Computed values

r2SCAN+SOC predicts that the (010) surface of LaIrZn [Pnma] (8.3 Å film) (remark: doubtful: it includes the strain energy of another functional's geometry) has a specific surface energy of 1.16 J m⁻².